We ran PBEsol on Ge6Se5Te (C2/m) and found that its formation energy per atom is -0.22 eV atom⁻¹.
We ran OFR2 on La2N (P63mc) (remark: doubtful: it includes the strain energy of another functional's geometry) and found that its formation energy per atom is -1.05 eV atom⁻¹.
When InCuNi2 (P4/mmm) is calculated with SCAN+rVV10, the V/N is 12.6 Å3/atom.
When GaMn2Ta (P4/mmm) (+3.6% biaxial strain in the (001) plane, other dimensions held) is calculated with LDA, the density of states N(E) averaged over approximately E_F ± 0.2 eV is 0.770 states/eV per atom, the average electron speed at the Fermi level is 2.170 10⁵ m/s, the electron spin polarization in an energy window around E_F is -74.74 %, the highest spin magnetic moment among all atomic sites is 1.083 μ_B, the E_MCA (positive: easy axis, negative: easy plane) is 0.257 meV atom⁻¹ and the magnetocrystalline anisotropy energy per unit volume (positive values favor an easy axis) is 3.024 MJ/m³.
We ran r2SCAN+D3(BJ) on Re2NbS4Se2 (P3m1) and found that its formation energy per atom is -0.57 eV atom⁻¹.
When Sc3CoPt2 (P4/mmm) is calculated with LDA, the formation energy per atom is -0.95 eV atom⁻¹.
We ran HSE06 on KS (P-62m) and found that its calculated smallest direct gap is 2.984 eV.
We ran mBEEF on Ba2Ag4InSi3 (P-4m2) and found that its formation energy per atom is -0.19 eV atom⁻¹.
When Al8PAs3Sb4 (C2) (+0.75% uniaxial strain along [010]) is calculated with PBEsol, the CBM effective mass is 0.32 m0.
When Sr3Ge2O7 (I4/mmm) (-3% uniaxial strain along [110]) is calculated with HSE06, the calculated smallest direct gap is 3.966 eV.
We ran PBEsol on AlTa5 (C2/m) (remark: without LO-TO splitting) and found that its highest optical phonon frequency at Γ is 309 1/cm.
We ran rigid-ion Morse (force field) on SrBa2O3 (Immm) (Imm2 order) and found that its energy difference ΔE with respect to the Immm ordered configuration is 0.000 meV atom⁻¹.